Simulation summary

At the r²SCAN+rVV10 level, Na2Pt (#224) shows a computed band-gap energy of 1.03 eV.

According to DFT-r2SCAN, CsCuPSe3 (#14) has a mass density of 4.39 g/cm3, a formation energy with respect to competing phases of -31 meV/atom and a cohesive energy Ec of 3.23 eV atom⁻¹.

At the phonons alone in PBEsol, at 300 K level, Mg3Ti4N7 (#12) shows an electron mean free path λ (300 K) of 6.0 nm.

At the DFT-r2SCAN level, DyErNi3P3O (#129) shows a bulk modulus B of 133 GPa.

According to DFT-r2SCAN, ZnThF6(01-11) surface (#166) (remark: perhaps lowered by a distortion) has a surface energy σ of 0.35 J m⁻².

According to DFT-HSE06, ZnBeS2 (#122) has a heat of formation of -1.07 eV atom⁻¹.

At the the Bethe-Salpeter equation (on r²SCAN's bands, from G0W0's gap) level, KIn4(PF6)4Br (#79) (gap: G0W0) shows a computed E_opt (lowest bright exciton, QP gap from G0W0) of 5.51 eV.

According to r²SCAN+rVV10, silver(I) iodide (AgI) (#216) has a mass density of 5.63 g/cm3, a formation energy with respect to competing phases of 22 meV/atom and a cohesive energy Ec of 2.56 eV atom⁻¹. When AgI (F-43m) is measured, the density is 5.69 g/cm³ (miersite, cubic, 298 K, X-ray cell volume). When AgI (phase not stated) is measured, the cohesive energy is 108.3 kcal/mol, or 2.348 eV per atom.

At the r²SCAN, of the electrons alone, at long wavelengths level, ScAlCTe (#33) shows a birefringence magnitude of 0.157 and a refractive index of 3.232.

According to DFT-r2SCAN, BiCuO2 (#11) has a volume per atom of 16.2 Å^3/atom.

According to a calculation of the electrons' pair interaction (RPA screening on LDA's bands), Zr7N6H2 (#166) has a screened Coulomb interaction parameter μ of 0.20.

At the DFT-r2SCAN level, Sc9Ti4N14 (#2) shows a mass density of 4.38 g/cm3 and an electronic DOS g(EF) of 0.099 per eV per atom.

According to strained cells' stresses (r²SCAN+rVV10), MgHg2S3 (#44) has a longitudinal modulus CL as entered in AMSET of 82 GPa.

According to r²SCAN+rVV10, the (011) surface of CS2 (Cmce) has a surface energy σ of 0.11 J m⁻².

At the r²SCAN+rVV10 level, SnGe2I6 (R-3) shows a bulk modulus B of 17 GPa.

According to r²SCAN+rVV10, palladium disulfide (PdS2) (#166) has a mass density of 4.83 g/cm3, a formation energy with respect to competing phases of 107 meV/atom and a cohesive energy Ec of 3.77 eV atom⁻¹. In the lab, PdS2 (orthorhombic, Pbca) shows a density of 4.71 g/cm³.